Simulation summary

Mg₂SeS (space group Fmm2) was studied in HSE, where its θ_D^el equals 230.9 K. Ni₈Ga₂Sb (space group C2/m) was studied in GGA-PBEsol, where its θ_D^el equals 380.5 K.